Computed values

Task: estimate the rev-vdW-DF2 result for Sb4S3 in R-3m (+1% biaxial strain in the (0001) plane).
Answer: elastic strain energy 1.372 meV/atom and average in-plane normal stress (+ tensile, − compressive) 0.845 GPa